trigonal indium aluminum arsenide InAl2As3 (P3m1), on the lattice of InAl2Sb3 by PBEsol → G_VRH 25.40 GPa, modulus of elasticity (Hill average) 51.82 GPa, elastic modulus C11 52.77 GPa, elastic modulus C12 2.01 GPa, elastic modulus C13 -1.21 GPa, elastic modulus C33 57.23 GPa